First-principles data

derived from the RPA on a second structure type (on r²SCAN's orbitals) run on ZrCuIn in F-43m finished: absolute value of ΔE_RPA relative to the ZrBeSi structure type = 11 meV per atom
derived from the RPA on a second structure type (on r²SCAN's orbitals) run on half-Heusler BiNiY finished: absolute value of ΔE_RPA relative to the ZrBeSi structure type = 187 meV per atom
derived from the RPA on a second structure type (on r²SCAN's orbitals) run on half-Heusler RhScTe finished: absolute value of ΔE_RPA relative to the ZrBeSi structure type = 333 meV per atom
derived from the RPA on a second structure type (on r²SCAN's orbitals) run on CdPdSb in No. 216 finished: absolute value of ΔE_RPA relative to the ZrBeSi structure type = 233 meV per atom